Simulation summary

HSE run on O vacancy near the amorphous Al2O3/amorphous InGaZn4O7 interface, z = 3.0 Å into a-Al2O3 (z = 0 at interface 2), bonding neighbors: 3 Al (remark: one site in one model; one charge is only metastable; includes a wider rearrangement of the stack; not converged with the cell's size; a lower structure may be missing; this method missed its lab check; includes rebonding) finished: Franck–Condon (vertical) transition level from charge +1 to +2, above E_v of a-InGaZn4O7 = 0.56 eV, relaxation energy after the vertical transition from charge +1 to +2 = 3.34 eV, mass-weighted displacement ΔQ between charge states +2 and +1 = 16.0 amu^½ Å
HSE run on an O vacancy near the interface of amorphous HfO2 on amorphous InGaZn4O7, 5.1 Å into the amorphous InGaZn4O7 from interface 2, at a site bonded to 2 Ga + 2 Zn (remark: one site in one model; a metastable level; the glass itself may hold the carrier; the defect moves or rebonds away from this site; this method missed its lab check; includes rebonding) finished: Franck–Condon (vertical) transition level from charge +1 to 0, above E_v of a-InGaZn4O7 = 2.98 eV, Franck–Condon (vertical) transition level from charge 0 to +1, above E_v of a-InGaZn4O7 = 0.39 eV, mass-weighted displacement ΔQ between charge states +1 and 0 = 19.2 amu^½ Å